Calculated properties

bulk SnF4 crystal (space group I4/mmm), etch reaction SnF4(s) + 3 H2(g) → SnH3F(g) + 3 HF(g) by HSE06-D3(BJ)//r2SCAN+rVV10 (remark: only r2SCAN+rVV10 has a lab check's verdict) => overall reaction energy per atom removed 2.26 eV
bulk Al2O3 crystal (space group R-3c), etch reaction 1/2 Al2O3(s) + 3 HCl(g) + 2 CH3CN(g) → AlCl3(CH3CN)2(g) + 1.5 H2O(g) by HSE06-D3(BJ)//r2SCAN+rVV10 (remark: only r2SCAN+rVV10 has a lab check's verdict) => overall reaction energy per atom removed -0.13 eV
GaF3 (01-12) with one GaF3 unit added, reaction Ga* + 3 F* + 2 CH3OH(g) → GaF(OCH3)2(g) + 2 HF(g) at the added Ga atom (originally bonded to 6 F), 2.01 nm² surface cell by RPBE//r2SCAN+rVV10 (remark: r2SCAN+rVV10 missed its lab check on which materials etch) => overall reaction energy per atom removed 1.52 eV
fluorinated (-111) surface of monoclinic HfO2 with 18.3 F atoms per nm², reaction Hf* + 4 F* + 4 Zn(C2H5)2(g) → Hf vacancy + Hf(C2H5)4(g) + 4 ZnF(C2H5)(g) at a top Hf atom (originally bonded to 6 F; already out on the surface, 6.3 Å from its lattice site), 1.31 nm² supercell with the surface rebuilt by r2SCAN+rVV10 (remark: this method missed its lab check on which materials etch; the surface has many rebuilt forms, and lower ones may exist; the surface is metastable, as it has a lower form) => overall reaction energy per atom removed 7.47 eV